Formula	Space group	Method	Largest principal Born charge of Mo [e]
β-FeMoO4	C2/m	derived from Berry phases for the Born charges (r²SCAN+U)	4.77
triclinic FeVMoO7 (iron vanadium molybdenum oxide)	P-1, No. 2	derived from Berry phases for the Born charges (r²SCAN+U)	5.67
cubic MgMo2O4 (magnesium molybdenum oxide)	Fd-3m, No. 227	derived from Berry phases for the Born charges (r²SCAN+U)	4.21